Simulation summary

Zr3O3N2 (Cmcm) | hybrid DFT (HSE06) | calculated band gap: 4.49 eV
LaCrSe3 (Pnma) | r2SCAN+rVV10 | calculated band gap: 0.36 eV
CoGeS (P2_1/c) | DFT (r2SCAN) | calculated band gap: 0.22 eV
Ta3LiO8 (C2/c) | hybrid DFT (HSE06) | calculated band gap: 4.98 eV
AlGaAg2Se2S2 (C2) | hybrid DFT (HSE06) | calculated band gap: 2.31 eV
Sn2TiO6 (P4_2/mnm) | DD-RSH-CAM with spin-orbit coupling | calculated band gap: 4.89 eV
Li2SiS3 (Cmc21) | HSE06+D3 | calculated band gap: 4.15 eV
Mg3CdSe4 (P-43m) | DD-r2SCANH with spin-orbit coupling | calculated band gap: 3.69 eV